Computed values

formula; system; theory; remark; Zr 3d5/2 BE (vs. E_vac of the adsorbate-free surface, one-point calibration to experiment) [eV]
clean m-ZrO2(-111); "surface Zr atom (bonded to 6 O, and to Cl of the adsorbate; 1.3 Å below the adsorbate-free surface's top heavy atom; one of 4 alike) beside reacted PCl3 (split into Cl2P (on O and Zr) and Cl (on Zr)), coverage 0.75 per nm²"; PBEsol ΔSCF on r2SCAN+rVV10 geometries; "its lab check passed, but had no case like this; its calibration, in a metal, may not carry over; other products may be lower; less sure for a transition metal in a compound"; 186.50